Formula; Case; Functional; Remark; Hf 4f7/2 core-level shift with respect to the substrate line [eV]
hydroxylated monoclinic HfO2(001), with 7.6 bridging OH per nm²; "surface Hf atom (bonded to 5 O, and to F of the adsorbate; 1.2 Å below the adsorbate-free surface's top heavy atom) beside reacted MoF6 (split into F5MoO (with O from the slab, on Hf) and F (on Hf)), coverage 0.95 per nm²"; PBEsol ΔSCF on r2SCAN+rVV10 geometries; "its lab check passed, but had no case like this; other products may be lower; less sure for a transition metal in a compound"; 0.61